Ga3Al3P2As4 (space group Pm), Te substituting for As (site 4 of 4), 1 in 8
functional: DFT-LDA
theoretical largest Eg near the Fermi energy: 1.101 eV
theoretical gap between the highest occupied and lowest unoccupied levels: 0.000 eV